| Compound | Case | Functional | Remark | log10 of the rate constant of the reverse reaction in s⁻¹ at 250 °C | Decadic logarithm of the reaction probability per incident molecule at 250 °C |
|---|---|---|---|---|---|
| clean TiN(100) | reaction [C6H6N]* + Mo(CO)6 → [C6H6N]Mo(CO)5* + CO at a full inhibitor layer of aniline (bound by aniline → C6H6N* + ½ H2; 4.5 per nm²), less one molecule per cell,, 1.78 nm² cell, gas at 10 Pa | transition-state theory on r2SCAN+rVV10 | not checked against measurements; with estimated vibrations | 8.6 | -15.2 |